DFT results

At the DFT-PBEsol level, Ba2Si (001) (No. 62) (14.9 Å film) shows a surface energy of 0.47 J/m².

At the DFT-HSE06 level, Ni5Pd (10-10) (No. 164) (6.6 Å film) (remark: doubtful: it includes the strain energy of another functional's geometry) shows a surface energy of 1.65 J/m².

According to r2SCAN+SOC, Ga2InAu4 (10-11) (No. 166) (3.6 Å film) (remark: doubtful: it includes the strain energy of another functional's geometry) has a surface energy of 0.60 J/m².

According to vdW-DF-C09, CaCs2ClI3 (010) (No. 71) (6.0 Å film) (remark: doubtful: it includes the strain energy of another functional's geometry) has a surface energy of 0.23 J/m².

According to PET-OMat-S (machine-learned potential), SnPb3S2Se2 (110) (No. 123) (6.0 Å film) has a surface energy of 0.08 J/m².

According to DFT-PBEsol, the (100) surface of IrAl3 (P42/mnm) (16.3 Å film) has a surface energy of 2.04 J/m².

According to HSE12, SnLaSe (100) (No. 129) (12.5 Å film) (remark: doubtful: it includes the strain energy of another functional's geometry) has a surface energy of 0.88 J/m².

At the HSEsol level, In3Se2 (100) (No. 43) (9.1 Å film) (remark: doubtful: it includes the strain energy of another functional's geometry) shows a surface energy of 0.32 J/m².

According to DFT-HSE06, Bi2SbTe (10-10) (No. 166) (5.3 Å film) (remark: doubtful: it includes the strain energy of another functional's geometry) has a surface energy of 0.16 J/m².

According to DFT-r2SCAN, VNa2KO4 (100) (No. 121) (11.5 Å film) has a surface energy of 0.54 J/m².

According to PET-MAD-S 1.6 (machine-learned potential), GaAu2LaSi (100) (No. 129) (4.3 Å film) has a surface energy of 1.16 J/m².

At the PET-OMAD-S (machine-learned potential) level, Al2Ir6B (111) (No. 225) (4.5 Å film) shows a surface energy of 2.39 J/m².

At the r2SCAN+SOC level, InAuMg (110) (No. 216) (6.8 Å film) shows a surface energy of 0.92 J/m².

At the DFT-r2SCAN level, the (010) surface of Pb5SnS6 (C2/m) (12.5 Å film) shows a surface energy of 0.27 J/m².

According to DFT-r2SCAN, AuCoBaP (100) (No. 129) (5.7 Å film) (remark: doubtful: it includes the strain energy of another functional's geometry) has a surface energy of 0.96 J/m².

At the r2SCAN+SOC level, Al8In (001) (No. 139) (6.0 Å film) shows a surface energy of 0.93 J/m².

According to DFT-PBEsol, Rh3Ir (110) (No. 47) (4.4 Å film) has a surface energy of 2.49 J/m².

At the DFT-PBEsol level, Co4CaAs2 (100) (No. 136) (14.4 Å film) shows a surface energy of 1.79 J/m².

According to DFT-HSE06, the (101) surface of Y5RhPd4 (P4/mmm) (6.8 Å film) (remark: doubtful: it includes the strain energy of another functional's geometry) has a surface energy of 1.36 J/m².

According to PBEsol+SOC, MnTiSc2Si2 (001) (No. 115) (7.0 Å film) has a surface energy of 1.21 J/m².

According to BEEF-vdW, the (010) surface of RaAg2SnSe4 (I222) (11.3 Å film) (remark: doubtful: it includes the strain energy of another functional's geometry) has a surface energy of 0.23 J/m².

At the vdW-DF3-opt1 level, AlAg2Sc2 (110) (No. 65) (4.2 Å film) (remark: doubtful: it includes the strain energy of another functional's geometry) shows a surface energy of 1.41 J/m².

At the DFT-HSE06 level, Zn4Pt2La (001) (No. 136) (10.5 Å film) (remark: doubtful: it includes the strain energy of another functional's geometry) shows a surface energy of 1.27 J/m².

According to DFT (LDA), GaIn5As2Sb4 (100) (No. 5) (6.7 Å film) (remark: doubtful: it includes the strain energy of another functional's geometry) has a surface energy of 0.62 J/m².